Calculated properties

According to HSE06 on r²SCAN geometries, an O atom (bonded to 3 In and 1 Ga; 3.74 Å from the defect) at interstitial H (charge +1; as a hydroxyl; nearest metals Ga at 2.3 Å, In at 2.7 Å, Ga at 3.1 Å, In at 3.3 Å and Ga at 3.3 Å) in amorphous In-Ga oxide (In:Ga = 1:2) (remark: such values missed their lab check; a learned potential made the glass) has an oxygen-17 quadrupolar coupling C_Q of 2.00 MHz. At the PBE0-D3(BJ)//ωB97X-D3(BJ) level, the gas-phase reaction WCl5 + SiH3OH → W(OSiH3)Cl4 + HCl (second reactant: a molecular model of a lone silanol, in its smallest model; surface modeled: silica) (remark: not checked against measurements; strong spin-orbit coupling is left out) shows an enthalpy of activation at 298 K (doublet pathway, from separated reactants) of -9.2 kJ/mol. According to r²SCAN+rVV10//rev-vdW-DF2, CCHCHC* → CHCHC* + C* on Al-terminated Ni$_{2}$Al$_{3}$(10$\bar{1}$1) (remark: the same calculation in rev-vdW-DF2 missed its lab check) has an E$_{a}$ from the adsorbed reactant of 1.59 eV. At the r²SCAN+rVV10 level, the etch step (*NH)SiF2(CH3) + HF(g) + H2O(g) → *NH2 + H2O(g) + SiF3(CH3)(g) (HF breaking the last Si-N back bond, with H2O as the proton's relay) on OH-terminated SiO$_{2}$(101) (α-cristobalite, single silanols, 4.9 OH nm⁻²) (in-plane cell area of 1.63 nm²) shows an outward dipole difference per cell, μ$_{final}$ − μ$_{initial}$, between the surfaces after and before the step, with any gaseous product desorbed of -0.10 e Å. At the r²SCAN-D4/SMD//B3LYP-D4 with 12 explicit outer waters level, the aqueous half-reaction [As(C6H4O2)(OH)4]⁻ + 2 e⁻ ⇌ [AsO2(C6H4O2)]³⁻ + 2 H2O (ligand, in any protonation state: catecholate) (remark: the method's mean absolute error on like measurements is 0.30 V) shows an E°_red (vs. SHE) of -0.38 V. According to LAK on r²SCAN geometries, a Ga atom (bonded to 5 O; 2.60 Å from the defect) at interstitial H (charge +1; as a hydroxyl; nearest metals Zn at 2.4 Å, Ga at 2.4 Å, Zn at 2.4 Å, Ga at 2.6 Å and Zn at 3.0 Å) in a-GaZnO (Ga:Zn = 1:1) (remark: such values missed their lab check; a learned potential made the glass; the sign means little, as η is near 1) has a ⁷¹Ga NMR quadrupolar coupling parameter C_Q of -12.8 MHz. At the optB88-vdW//rev-vdW-DF2 level, the reaction HfH(cyclo[CCHCHCHCH])(Cp)* → Hf(cyclo[CCHCHCHCH])(Cp)* + H* on Hf/N-terminated HfN(100) (remark: the same calculation in rev-vdW-DF2 missed its lab check) shows an E$_{a}$ from the adsorbed reactant of 1.19 eV. According to r2SCAN, Sc on Si's site next to interstitial O in 4H-SiC (P63mc) (4H polytype, charge 0, Cs symmetry, local vibrational mode: the highest of 2, mainly a stretch of C-O) has a harmonic ¹⁶O → ¹⁸O isotope shift for the defect O atom of -32.2 cm^-1 and a ¹²C→¹³C isotope shift of the harmonic frequency for one C atom 1.36 Å from the defect's O of -24.0 cm^-1.